{"formula": "epsilon-TaN", "sg": "P-62m", "xc": "DFT-r2SCAN", "thermal expansion at 300 K (a) [ppm/K]": 3.4, "thermal expansion at 300 K (b) [ppm/K]": 3.4, "thermal expansion at 300 K (c) [ppm/K]": 5.4, "experiment": "linear thermal expansion coefficient = 3.2 10⁻⁶/K (ε, hexagonal)"}
{"formula": "RuSbS", "sg": "P21/c", "xc": "DFT-r2SCAN", "thermal expansion at 300 K (a) [ppm/K]": 6.8, "thermal expansion at 300 K (b) [ppm/K]": 7.3, "thermal expansion at 300 K (c) [ppm/K]": 7.0}
{"formula": "Pd4S", "sg": "P-421c", "xc": "DFT-r2SCAN", "thermal expansion at 300 K (a) [ppm/K]": 12.5, "thermal expansion at 300 K (b) [ppm/K]": 12.5, "thermal expansion at 300 K (c) [ppm/K]": 22.0}
{"formula": "Ba2TaN3", "sg": "C2/c", "xc": "DFT-r2SCAN", "thermal expansion at 300 K (a) [ppm/K]": 7.0, "thermal expansion at 300 K (b) [ppm/K]": 11.7, "thermal expansion at 300 K (c) [ppm/K]": 12.8}